RPBE run on Al3Ni [Pnma] finished: a = 6.667 angstrom, b = 7.4381 angstrom, cell length c = 4.8545 angstrom; vs lab value: a = 6.61 Å (ε, oP16, on the paper's own axes)
r2SCAN+rVV10 run on wurtzite GaN with Gd on 33.3% of the cation sites, (0001) film at +1% biaxial strain, one quasi-random Ga32Gd16N48 cell (remark: not checked against measurements) finished: lattice constant a = 3.438 angstrom, cell length c = 5.299 angstrom
RPBE run on cubic GaP [No. 216] finished: a = 5.555 angstrom; vs lab value: a = 5.451 Å (zincblende, 300 K)
r²SCAN run on tetragonal TaBe12 [No. 139] finished: a = 7.303 angstrom, cell length c = 4.194 angstrom; vs lab value: a = 7.334, c = 4.267 Å (ThMn12 type)